MgSi (space group P21/m) / LDA / net magnetic moment 0.00 μB per atom
Hf6CoBi2 (space group P-62m) / r²SCAN / net magnetic moment 0.00 μB per atom
Zr3TaFe8 (space group R3m) / r²SCAN / net magnetic moment 1.22 μB per atom
HgBeTe2 (space group I-42d) / r²SCAN / net magnetic moment 0.00 μB per atom